First-principles data

N12 predicts that CuAgCdSiS2Te2 (space group C2) has a formation enthalpy of -0.24 eV atom⁻¹.

HSE06+BSE predicts that ordered Mg₀.₂₅Zn₀.₇₅O (space group P-43m) (under 4 GPa pressure) has a refractive index at 589 nm including excitonic effects of 2.110.

r2SCAN gives ErCu₄Zn (space group F-43m) (remark: doubtful: the run may have ended in a false, metastable or unconverged electronic or spin state) a formation enthalpy of -0.17 eV atom⁻¹.

PBEsol gives Sn2Pb9Si (space group P3m1) a formation enthalpy of 0.31 eV atom⁻¹.

LDA gives ScAu₂NiB (space group P4/mmm) a V/N of 14.5 Å^3/atom.

PBEsol gives Ca4SeS5 (space group Cm) (on the lattice of Ba4SeS5) (remark: without LO-TO splitting) an ω_max(Γ) of 360 cm⁻¹.

r2SCAN gives Ba₂MgCu (space group R3m) a formation enthalpy of 0.03 eV atom⁻¹.

vdW-DF predicts that dizinc stannate (space group I-42m) has a formation enthalpy of -1.58 eV atom⁻¹.